Computed values

| compound | symmetry | system | functional | vacuum work function [eV] |
|---|---|---|---|---|
| Mn2Co4B3 | Pmma | (100) surface | r2SCAN | 4.30 |